Computed values

With r2SCAN + spin-orbit coupling, we obtain for CeCo9Ge4 (I4/mcm) a bound on the energy product of 132 kJ/m³.
Calculations on Na<sub>2</sub>CeBiS<sub>4</sub> (P2/m, no. 10) with r2SCAN shifted to the HSE06 gap yield an onset of direct absorption at 1 per μm of 2.90 eV, a computed onset above band gap of 0.32 eV, an onset of direct absorption at 10 per μm of 4.92 eV, a direct absorption at 589 nm of 0.00 per μm and an efficiency of an ideal solar cell 0.5 μm thick by direct absorption of 4.0 %.
Calculations on La5InGe2 (I4/mcm) with r2SCAN meta-GGA yield a quadrupole coupling size (Ge) of 23.0 MHz and a highest NQR line (Ge) of 3.57 MHz.
Calculations on holes in the valence band of Na<sub>2</sub>BeB<sub>2</sub>O<sub>5</sub> (C2/c, no. 15) with HSE06 + spin-orbit coupling (remark: The holes are so heavy that they may hop rather than move in bands, which the calculation assumes) yield a Seebeck coefficient at 900 K (doping 1e+18 per cm³) of 878 μV/K, a Seebeck coefficient at 900 K (doping 1e+19 per cm³) of 680 μV/K, a Seebeck coefficient at 900 K (doping 1e+20 per cm³) of 481 μV/K and a Seebeck coefficient at 900 K (doping 1e+21 per cm³) of 282 μV/K.
Calculations on CaCrTeO6 (P-31c) with r2SCAN + spin-orbit coupling yield a magnetic anisotropy constant of 0.014 MJ/m³ and a magnetic anisotropy energy of 0.010 meV per magnetic atom.
With r2SCAN+rVV10 and r2SCAN, we obtain for I-Cu<sub>2</sub>WS<sub>4</sub> (I-42m, no. 121) a hole polaron mass of 1.3 m_e.
With r2SCAN+rVV10, we obtain for Tl<sub>4</sub>Nd<sub>3</sub>BiS<sub>8</sub> (R-3m, no. 166) (remark: 4f levels left out) a computed band gap with spin-orbit coupling of 0.55 eV.
Calculations on WMo<sub>2</sub>Se<sub>6</sub> (P3m1, no. 156) with HSE06 + spin-orbit coupling yield a undoped conductivity over relaxation time (600 K) of 2.6e-05 ×10¹⁸ per Ω m s.